{"formula": "monoclinic AlBeF5", "sg": "C2/c, no. 15", "xc": "r2SCAN+rVV10", "cell volume per atom [Å³/atom]": 10}